Computed values

When Nb2V3Al (R-3m) (+1.2% biaxial strain in the (11-20) plane) is calculated with PET-OMAD-S (machine-learned potential), the mean atomic volume is 15.0 Å^3/atom.

When Al2 Ba1 O9 Sr2 Zr1 (P-3m1, #164) (+0.5% biaxial strain in the (0001) plane) is calculated with r²SCAN+SOC, the mean atomic volume is 12.4 Å^3/atom.

When Hf2SiAsTe2 (P-4m2) is calculated with vdW-DF2, the mean atomic volume is 26.1 Å^3/atom.

We ran PET-MAD-S 1.6 (machine-learned potential) on the Sr-Mg-Zn-Ga compound SrMgZnGa2 (I-4m2, #119) (+0.75% biaxial strain in the (110) plane) and found that its mean atomic volume is 22.1 Å^3/atom.

When Ag3Pt5 (Amm2) is calculated with PBEsol, the mean atomic volume is 15.6 Å^3/atom.

We ran r2SCAN on Cs1 F1 H2 Sr1 (P4/mmm, #123) (+2% biaxial strain in the (001) plane) and found that its mean atomic volume is 23.2 Å^3/atom.

We ran N12 on the cesium nickel cobalt sulfide Cs2Ni2CoS4 (Fmmm, #69) and found that its mean atomic volume is 24.4 Å^3/atom.

When Ge1 Hg2 Te4 (I-4, #82) is calculated with HSE06, the mean atomic volume is 33.5 Å^3/atom.

When the La-Tl compound La3Tl2 (Immm, #71) is calculated with HSE06, the mean atomic volume is 33.5 Å^3/atom.

When the Y-Sc-Ni-Ga compound YScNi4Ga2 (P-6m2, #187) is calculated with HISS+SOC, the mean atomic volume is 15.2 Å^3/atom.

When Al1 Cs3 H3 Sb3 Sc2 (R3, #146) is calculated with PBEsol, the mean atomic volume is 30.8 Å^3/atom.

When the V-Au compound VAu3 (P4/mmm, #123) is calculated with HISS (remark: not the ground state; doubtful), the mean atomic volume is 16.5 Å^3/atom.

When the Nb-Ni compound Nb2Ni (I4/mcm, #140) is calculated with PBEsol, the mean atomic volume is 15.2 Å^3/atom.

We ran LDA on CoPtSi4 (P4/mmm) and found that its mean atomic volume is 13.9 Å^3/atom.

We ran HISS on the magnesium bismuth oxide MgBi4O8 (P-1, #2) (-1% biaxial strain in the (001) plane) and found that its mean atomic volume is 14.8 Å^3/atom.

We ran BEEF-vdW on the hafnium zirconium platinum sulfide HfZrPtS6 (P3m1, #156) and found that its mean atomic volume is 23.4 Å^3/atom.

We ran vdW-DF-cx on ordered Mg0.5Zn0.5S (P3m1, #156) (+2% uniaxial strain along [1-100]) and found that its mean atomic volume is 21.8 Å^3/atom.

We ran SevenNet-0 (machine-learned potential) on Ba2 H3 I1 (P-3m1, #164) and found that its mean atomic volume is 24.2 Å^3/atom.

We ran PBEsol on Ag1 As1 O2 (P21/m, #11) and found that its mean atomic volume is 13.7 Å^3/atom.

We ran LAK on the Co-Sn compound CoSn (P63/mmc, #194) and found that its mean atomic volume is 17.6 Å^3/atom.

We ran PBEsol on the Ti-Ir-Rh-Pt compound Ti2Ir2Rh3Pt (Fmmm, #69) and found that its mean atomic volume is 14.0 Å^3/atom.

When Ge4SSeTe2 (R3m) is calculated with r2SCAN, the mean atomic volume is 25.1 Å^3/atom.

When the Zr-Ti-Cu-Cd compound ZrTi2CuCd2 (I4/mmm, #139) is calculated with PBEsol, the mean atomic volume is 17.5 Å^3/atom.

We ran OFR2 on the Pt-Pd-Au compound Pt4PdAu (P2/m, #10) and found that its mean atomic volume is 15.3 Å^3/atom.